Within DFT (r2SCAN), Mg at the coincidence interface of W(001) with TiN(001) (substituting on the most compressed W site, one solute atom per 0.80 nm², matched at 8:9 surface cells, rotated by 45°, TiN strained by -0.2% and -0.2%) (remark: not checked against measurements; an idealized interface, with no sites tried inside the TiN) is found to have a segregation energy from a substitutional site in bulk W (negative if bound) of -1.32 eV.